Calculated properties

r2SCAN run on SrNb2O6 [P21/c], (001) surface, ending in 2 O over Sr finished: surface energy per unit area = 1.20 J/m²
r2SCAN+rVV10 with HSE06 band edges run on ordered CdTe0.75Se0.25 [Pmm2, no. 25], Nd incorporated on the Cd sublattice, site 1b at 0 0.5 0.04 (remark: 4f levels left out) finished: transition level ε(1+/0) measured from the VBM = 1.38 eV, donor ionization energy (1+/0) = 0.01 eV